Sn$_{3}$Ge$_{2}$Si$_{7}$ [Cm] / PBEsol / enthalpy of formation: 0.1 eV per atom
Ca$_{2}$Zn$_{3}$Al [Cm] / LDA (remark: doubtful: it includes the strain energy of another functional's geometry) / enthalpy of formation: -0.3 eV per atom